Formula, System, Functional, Remark, Transition level above valence band of Si0.75Ge0.25 (0/-2) [eV], Transition level above valence band of Si0.75Ge0.25 (-1/-2) [eV]
interstitial oxygen close to the interface of a HfO2/SiO2 bilayer on (001)-oriented Si0.75Ge0.25 biaxially strained to the Si lattice constant, "0.9 Å into amorphous SiO2 from interface 1, the upper Si0.75Ge0.25(001) face against SiO2, bonded to 2 Si at charge 0 and to 2 Si at charge -2", r²SCAN, one site in one model; one charge is only metastable; its rebonding leaves an atom further out short of a bond; the defect moves or rebonds away from this site; not converged with the cell's size; its depth differs with its charge; the same calculation in HSE06 missed its lab check, -0.64, -1.72